PBEsol gives diffusion of H_i along the (101) twin interface in NiSi (MnP type) (remark: not checked against measurements; some host atoms leave their sites in the lowest form) an energy of the defect at the boundary minus that of the same defect in bulk NiSi of -0.75 eV.